| compound | space group | system | theory | result |
|---|---|---|---|---|
| CsGaP2 | P21 | temperature: 900, bands: hse06, carriers: holes, doping: 19 | r²SCAN's bands fitted to HSE06's (with spin-orbit coupling) | band-gap energy of the bands employed, from HSE06 with spin-orbit coupling (SOC) 2.43 eV |
| Ti4Ir3 | I4/mmm | - | DFT-r2SCAN | transport spin polarisation P_t (negative for minority spin) -4 %; lowest plasma frequency ω_p along any direction 2.62 eV; plasma frequency maximized over polarization directions 3.54 eV; ρ_0λ 15.6 10⁻¹⁶ Ω m²; resistivity–mean free path product along the most favorable axis 13.3 10⁻¹⁶ Ω m²; resistivity–mean free path product along the least favorable axis 23.8 10⁻¹⁶ Ω m² |
| Li3B4C4 | P2/m | - | linear response in r²SCAN | electron-phonon coupling constant λ 0.85 |
| K2Ba4Sn7Sb2O24 | C2/m | - | DFT-r2SCAN | ρ_calc 5.51 g/cm^3; crystal binding energy relative to isolated atoms 4.82 eV per atom |